DFT results

When one platinum atom incorporated on the silicon sublattice in the outermost plane of the silicon-terminated (011) face of PtSi (axes b < a < c) is calculated with r2SCAN+rVV10 on rescaled rev-vdW-DF2 geometries (remark: the same calculation in rev-vdW-DF2 missed its lab check on pure metals), the Pt_Si defect formation energy with chemical potentials from solid Pt and solid Si is 1.31 eV and the solute segregation energy (zero at the corresponding site 5.1 Å deep, negative where this site is more stable) is 0.13 eV.
We ran detailed balance with unit sticking on RPBE//rev-vdW-DF2 on SiH3OH adsorbed on Mo(321) (remark: the same calculation in rev-vdW-DF2 missed its lab check on binding energies; some starts fell apart, so it may be short-lived) and found that its log10(k_d/s⁻¹) for desorption at 200 °C is 0.4, its log10(k_d/s⁻¹) for desorption at 300 °C is 3.4 and its log10(k_d/s⁻¹) for desorption at 400 °C is 5.5.
We ran HSE on interstitial O (O(i)) in cubic Y2O3 (Ia-3) (charge -1, spin 1/2, about C1 symmetry, nucleus: O with 4 Y at 2.23 to 2.30 Å, 2.71 Å from the atom with the most spin) (remark: this charge is never the stable one) and found that its smallest-magnitude principal value of the ¹⁷O hyperfine tensor is -1.87 MHz, its ¹⁷O HFC principal value A_ii (second largest in magnitude) is -1.94 MHz, its oxygen-17 hyperfine interaction tensor eigenvalue farthest from zero is -24.9 MHz and its core contribution to the ¹⁷O Fermi contact term is 6.35 MHz.
We ran r2SCAN + Boltzmann transport with electron-phonon scattering on Cu3Au-type HfRh3 (remark: this method missed its lab check) and found that its resistivity due to electron-phonon scattering at 295 K is 11.2 μΩ cm and its λ_mfp at 295 K, from ρλ/ρ_e-ph is 6.65 nm.
When a surface O atom (bonded to 2 Si; 1.3 Å below the surface's top heavy atom; one of 4 alike) of α-cristobalite SiO2(101) with 4.9 single silanols per nm² is calculated with HSE06 ΔSCF on r2SCAN+rVV10 geometries (remark: its lab check passed, but had no case like this), the O 1s ionization potential (IP, relative to vacuum, aligned to one experimental line) is 538.11 eV and the O 1s chemical shift referenced to the substrate's own O 1s line is 0.16 eV.
When a surface Ti atom (bonded to H and 5 N; 0.1 Å above the adsorbate-free surface's top heavy atom) beside reacted HF (split into F (on Ti) and H (on Ti)) on pristine TiN(100) (coverage 0.86 per nm²) is calculated with r2SCAN ΔSCF on r2SCAN+rVV10 geometries (remark: its lab check passed, but had no case like this; other products may be lower), the Ti 2p3/2 chemical shift referenced to the substrate's own Ti 2p3/2 line is 0.31 eV, the initial-state part of BE(Ti 2p3/2) − BE(substrate Ti 2p3/2) is 0.24 eV and the ΔBE_final(Ti 2p3/2) vs. substrate peak is 0.07 eV.
We ran DD-PBE0 on HSE06 geometries on Ge substituting for N (Ge(N)) in β-Si3N4 (charge 0, spin 1/2, on the N site with 3 Si at a mean 1.73 Å, about C3h symmetry, nucleus: N with 3 Si at 1.73 Å, 5.77 Å from the atom with the most spin, mean of 2 alike) (remark: this charge is never the stable one) and found that its a_iso(¹⁴N) is 0.56 MHz, its axial part b of the ¹⁴N hyperfine interaction (A∥ = a_iso + 2b) is 0.23 MHz, its ¹⁴N quadrupole coupling constant e²qQ/h is -2.33 MHz and its net spin within the atom's Voronoi cell is 0.004 electrons.
We ran r²SCAN on LuNiC2 (Amm2) (r2SCAN structure, axes a < b < c) (remark: the lattice has imaginary phonons at 295 K in one or more functionals) and found that its Sharvin conductance per unit area through the (111) plane is 0.433 ×10¹⁵ S/m².
When H substituting for O (H(O)) in rutile GeO2 (P4_2/mnm) is calculated with r2SCAN with HSE06 band edges (remark: a further charge may be stable; this method missed its lab check), the highest stable charge q is 1 e and the lowest thermodynamically stable charge state is 0.00 e.
We ran rev-vdW-DF2 with HSE06 band edges on Hf on Ga's site in wurtzite GaN (P63mc) (with the pure elements as reservoirs) (remark: not checked against measurements) and found that its formation energy for E_F in the middle of the band gap is -1.86 eV and its energetically most favorable charge state, Fermi level halfway between VBM and CBM is 1 e.
When Si(OCH2CH3)3-OCH2CH3 in an aqueous medium (before any attack on the bond shown by the dash) is calculated with B3LYP-D4/C-PCM, the r(Si–O_leaving) is 1.631 Å.
When Be substituting for In (Be(In)) in ZnInGaO4 (R3m) (ordered model, charge -1, Be relaxed off the site, no free-carrier scattering, 1e20 defects/cm³) is calculated with r2SCAN + T-matrix and Boltzmann transport (remark: this method missed its lab check on dopants that give free carriers; the defect's scattering is probably a little low; the real, disordered material conducts heat much less well), the mean inverse phonon lifetime at 0.5 THz from defect-induced force-constant changes alone is 0.018 ns⁻¹, the mean inverse phonon lifetime at 1 THz from defect-induced force-constant changes alone is 0.30 ns⁻¹, the mean inverse phonon lifetime at 1.5 THz from defect-induced force-constant changes alone is 1.6 ns⁻¹, the mean inverse phonon lifetime at 2 THz from defect-induced force-constant changes alone is 7.4 ns⁻¹, the mean inverse phonon lifetime at 3 THz from defect-induced force-constant changes alone is 71 ns⁻¹ and the mean inverse phonon lifetime at 4 THz from defect-induced force-constant changes alone is 92 ns⁻¹.
We ran binary-encounter-Bethe (BEB) theory on Hartree-Fock orbitals with an ωB97M-V threshold on gaseous SnMe2Et (name: ethyldimethyltin) (remark: not checked against measurements) and found that its total electron ionization cross section at 50 eV is 15.5 Å², its total electron ionization cross section at 70 eV is 16.0 Å², its total electron ionization cross section at 100 eV is 15.2 Å², its total electron ionization cross section at 200 eV is 11.6 Å², its total electron ionization cross section at 500 eV is 6.62 Å² and its total electron ionization cross section at 1000 eV is 3.97 Å².
We ran r²SCAN on a Zn atom (bonded to 4 O; 2.79 Å from the defect) at interstitial H (charge -1; as H on metal; nearest metals Ga at 1.6 Å, Zn at 2.0 Å, Zn at 2.8 Å, Zn at 2.9 Å and Zn at 3.1 Å) in non-crystalline Ga-Zn oxide of metal composition Ga:Zn = 1:5 (remark: such values missed their lab check; a learned potential made the glass; usually not the lowest form at this charge; includes a lasting rearrangement of the glass) and found that its C_Q(⁶⁷Zn) is -7.6 MHz and its EFG tensor asymmetry is 0.56.
We ran ωB97X-D3(BJ) on the gas-phase reaction CoCp(CO) + Si(OH)(CH3)(OSiH3)2 → CoH(OSi(CH3)(OSiH3)2)Cp(CO) (second reactant: a molecular model of a silanol beside a methyl; surface modeled: a low-k organosilicate) and found that its entropy of the singlet transition state relative to the separated reactants at 298 K and 1 bar is -227.8 J/(mol K) and its ZPE contribution to ΔH‡ relative to the separated reactants on the singlet surface is -0.9 kJ/mol.
We ran PBEsol+SOC + Landauer transport on the Σ5 (210)[001] symmetric tilt grain boundary in C11b WSi2 (remark: the same calculation in r2SCAN missed its lab check on pure metals' clean boundaries; sensitive to the cell, as the crystal has few channels) and found that its specific resistance is 9.16 fΩ m², its electron reflection coefficient R (mean) is 54.9 % and its ballistic Landauer conductance per unit area is 0.05996 ×10¹⁵ S/m².
When an O atom (bonded to 2 Si at 1.64 Å with an angle of 158°; 3.9 Å from the defect's centre; 2.5 Å into the amorphous SiO2 from the interface) at a regular Si-Si bond with added H and OH (charge 0; 0.6 Å into the Si from the interface) in a stack of SiO2/Si(001) (model 2) is calculated with HSE (remark: one small model of the interface), the O IAO charge (ground state) is -0.92 e.
When Re3P4 (C2/m) (r2SCAN structure, axes b < c < a) is calculated with r²SCAN, the ρλ product (constant mean free path, from the direction-averaged conductivity) is 19.0 ×10⁻¹⁶ Ω m².
When the (102) surface of IrSi (Pnma) (outer planes as cut: Ir/Si/Si/Ir at depths of 0.0/0.1/0.4/0.5 Å, axes: 5.6 × 3.3 × 6.3 Å) is calculated with rev-vdW-DF2 (remark: not checked against measurements), the surface formation energy is 2.58 J/m^2.
We ran PBE0-D3(BJ) on r2SCAN+rVV10 geometries on the reaction Si-O + H2O → Si-OH + H-O of one molecule with one Si-O bond in amorphous HfSiO4 (at one 1.59 Å bond picked for a low transition state, with the attacked Si bonded to 4 O, and the leaving O to 1 Si and 1 Hf at an angle of 117° to the bond) (remark: the same calculation in r2SCAN+rVV10 missed its lab check on reaction energies; a learned potential made the glass; other bonds change too; the search is unsure in glasses with a metal; the attacked bond doesn't fully break) and found that its overall reaction energy from the free gas molecule and guest-free glass to the product (negative if downhill) is -0.37 eV.
When the formation of [WO2(C6H5O3)(OH)(H2O)] from [WO2(OH)2(H2O)2] and C6H6O3 in aqueous solution with release of 2 H2O (ligand, in any protonation state: maltolate) is calculated with PBE0-D3(BJ)/SMD//B3LYP-D4 with no outer waters (remark: not checked against measurements, and ωB97M-V/SMD's mean absolute error on binding constants is 8.1 log units), the log_10 K (25 °C) is 7.9.
We ran DD-r2SCAN on a substitutional Nb dopant (Nb(Si)) in diamond cubic Si (net spin 0 μB at charge +1 and 1 μB at charge 0) (remark: such values missed their lab check) and found that its vertical emission energy for radiative electron capture at charge state +1 is 0.48 eV, its vertical photoionization energy for electron emission from charge state 0 is 1.12 eV and its vertical photoionisation energy for hole release from charge state +1 is 0.66 eV.
When Sc substituting for Si (Sc(Si)) in beta-SiC (charge -1) is calculated with GGA-PBEsol (remark: from a small supercell, whose images affect the defect strongly), the Sc–C distance to the 4 nearest C neighbors is 2.09 Å and the stretching force constant between scandium and each of its 4 nearest carbon atoms is 11.1 eV/Å².
We ran r2SCAN-D4//ωB97X-D3(BJ) on the gas-phase dissociative ionization e⁻ + WOCl4(AsH3) → WOCl3(AsH3) + Cl⁺ + 2 e⁻ (remark: not checked against measurements) and found that its minimum energy thermochemically required for the reaction at 0 K is 15.82 eV.